DFT (r2SCAN) gives Yb₄Zr₃O₁₂ (P1, #1) an average Bader charge of Yb of 2.15 e, an average Bader charge of Zr of 2.67 e and an average Bader charge of O of -1.38 e.